Calculated properties

| crystal | symmetry | case | theory | remark | result |
|---|---|---|---|---|---|
| InSb4Te7 | P-3m1 | neutral In-on-Sb antisite (site 1 of 2), 36-atom cell | r²SCAN+D3(BJ) | - | mean outward shift of the defect site's first shell of neighbours -0.036 Å; largest shift of a host atom 0.077 Å |
| MgTiN2(11-20) | R-3m | 13.5 Å film | HSE06 hybrid DFT | - | ionization energy 4.54 eV |
| RhCo8 | I4/mmm | neutral rhodium-on-cobalt antisite defect (Rh_Co) (next to 11 Co and 1 Rh), 27-atom cell | DFT (PBEsol) | - | mean outward shift of the defect site's first shell of neighbours 0.034 Å; largest shift of a host atom 0.043 Å |
| Ba6AgN | R-3 | neutral nitrogen vacancy (V_N), 32-atom cell, from the pure elements | HSE06 hybrid DFT | doubtful: it includes the strain energy of another functional's geometry | defect formation energy 1.33 eV |
| Sr3PtSn3 | P-1 | lanthanum dopant on a strontium site (La_Sr) (15-fold site), 1 in 12 | r²SCAN+SOC | doubtful: it includes the strain energy of another functional's geometry | substitution energy -0.54 eV |
| SrPt3Ga2 | P6/mmm | - | r2SCAN meta-GGA | - | lattice constant a 5.674 Å; lattice constant c 3.950 Å; density 12.25 g/cm³; mean distance to the nearest neighbour 2.684 Å; mean distance from Sr to its 18 nearest neighbours 3.397 Å |
| TaCu2Zn3(110) | P4/mmm | 4.0 Å film | DFT-LDA | doubtful: it includes the strain energy of another functional's geometry | surface energy 2.24 J/m2 |
| Ti3MoPt | Cmcm | (110) surface, 8.5 Å film | TM | - | density of states within about 0.2 eV of the Fermi level 0.945 states/eV per atom |
| WPd4Au(110) | Pmmm | 6.8 Å film | DFT (PBEsol) | - | surface energy 1.80 J/m2 |
| Mg2Cd3S5 | R-3m | In substituting for Cd (site 2 of 2), 1 in 9 | PET-MAD-S 1.6 (machine-learned potential) | - | substitution energy -0.05 eV |
| Sc4C2SSe | P-6m2 | nitrogen dopant on a carbon site (N_C), 1 in 8 | r²SCAN+SOC | - | density of states within about 0.4 eV of the Fermi level 0.155 states/eV per atom |
| Ba2LaRh(100) | P4/nmm | 8.2 Å film | HSE06 hybrid DFT | doubtful: it includes the strain energy of another functional's geometry | surface energy 0.55 J/m2 |
| Ni9ZnSb2 | P4/mmm | - | r²SCAN+rVV10 | - | density of states within about 0.4 eV of the Fermi level 0.584 states/eV per atom; spin polarisation near the Fermi level -19.14 %; largest spin moment on one atom 0.532 μB |
| V4N | Pm-3m | - | PET-OMAD-S (machine-learned potential) | - | volume 11.7 Å³/atom |
| orthorhombic antiperovskite Sr3SiO(001) | - | 7.0 Å film | AM05 | doubtful: it includes the strain energy of another functional's geometry | surface energy 0.70 J/m2 |
| Ba2CdP2 | Cmc21 | (100) surface, 4.4 Å film | optPBE-vdW | doubtful: it includes the strain energy of another functional's geometry | surface energy 0.66 J/m2 |
| ZrNiPt7 | Fmm2 | - | r2SCAN meta-GGA | - | density 18.23 g/cm³; mean distance to the nearest neighbour 2.742 Å; lattice constant a 3.935 Å; lattice constant b 11.90 Å; lattice constant c 11.80 Å; mean distance from Pt to its 12 nearest neighbours 2.796 Å |
| M-YTaO4 | - | carbon dopant on an oxygen site (C_O) (3-fold site), 12.5% C | DFT (PBEsol) | doubtful: two programs disagree under PBEsol | largest spin moment on one atom 0.933 μB |
| Cd2Hg4Zn6Te5Se7 | C2 | - | HSE06 hybrid DFT | - | calculated band gap 1.09 eV |
| InAl4N4Sb | I-4 | - | HSE06 hybrid DFT | doubtful | mean electron mass 0.31 m_e |
| Sc4Zn3Si | R-3m | - | HSE06 hybrid DFT | - | density of states within about 0.2 eV of the Fermi level 0.476 states/eV per atom |
| ZnS | P3m1 | titanium dopant on a zinc site (Ti_Zn) (site 3 of 8), 1 in 24 | vdW-DF2 | - | net spin moment of the cell 1.974 μB; largest spin moment on one atom 1.438 μB |
| Rb2LiCoCl6(11-20) | P-3m1 | 10.3 Å film | DFT (PBEsol) | - | surface energy 0.20 J/m2 |
| La4Ge3 | I-43d | neutral lanthanum vacancy (V_La), 28-atom cell, Ge-rich | rSCAN | doubtful: it includes the strain energy of another functional's geometry | defect formation energy 1.97 eV |
| UNi4Zn | F-43m | neutral nickel vacancy (V_Ni), 24-atom cell | MS1 | - | density of states within about 0.4 eV of the Fermi level 1.200 states/eV per atom |
| MnFeSi2 | P4/mmm | - | optPBE-vdW | - | density of states within about 0.4 eV of the Fermi level 0.725 states/eV per atom |
| Mn2MoWPt2Ni2 | Fmmm | - | PET-OMat-S (machine-learned potential) | - | shear modulus (Hill average) 104.2 GPa; Young's modulus (Hill average) 264.0 GPa; highest zone-centre vibration of the computed cell 252.1 cm⁻¹; energy of mixing from MnMoPtNi and MnWPtNi in the Pmmm structure -0.458 meV/atom; Poisson's ratio (Hill average) 0.267; longitudinal speed of sound in a polycrystal 4.851 km/s |
| TiAuAl | I4mm | - | EAM (force field) | doubtful: it relaxed to a cell whose proportions differ from the given one's by over 8% | bulk modulus 87 GPa |
| K2SrBe2F8 | R-3m | B substituting for Be, 1 in 8 | DFT (PBEsol) | - | substitution energy 4.90 eV |
| bixbyite Y2O3 | - | gold dopant on an yttrium site (Au_Y) (site 1 of 2), 1 in 16 | HSE06 hybrid DFT | doubtful: it includes the strain energy of another functional's geometry | substitution energy 11.19 eV |
| Mg12PdIn3 | P4/mmm | neutral magnesium vacancy (V_Mg) (site 2 of 5), 32-atom cell | DFT (PBEsol) | - | density of states within about 0.4 eV of the Fermi level 0.426 states/eV per atom |
| BaZnIn3 | I4mm | - | PBEsol+D3(BJ) | doubtful: it includes the strain energy of another functional's geometry | energy of formation -0.38 eV/atom |